crystal  system  theory  remark  result
baddeleyite (ZrO2)  Sc on the Zr site neighboring F on the O site (Sc_Zr–F_O), charge +1, spin 1/2, on the O site with 3 Zr at a mean 2.09 Å, about C1 symmetry, nucleus: F with 2 Zr at 2.18 to 2.29 Å and 1 Sc at 2.19 Å, part of the defect, 2.79 Å from the atom with the most spin  PBEsol on HSE06 geometries  in a test radical the isotropic part was over 25% off the all-electron value  isotropic part of the fluorine-19 hyperfine coupling 4.09 MHz; anisotropic ¹⁹F hyperfine constant b (A∥ = a + 2b) 13.6 MHz
a Si dangling bond (backed by two O and one Ge) near the interface of SiO2 on Ge(001)  1.1 Å into the amorphous SiO2 from interface 2, total charge 0, reaction: Si• + NH3 → Si-NH2 + H  RPBE  one path at one site in one model; the bonds that change differ from those named; the released atom ends up bonded, not free; not checked against measurements  relative energy of the transition state (zero: separated neutral dangling bond and NH3 gas molecule) 0.85 eV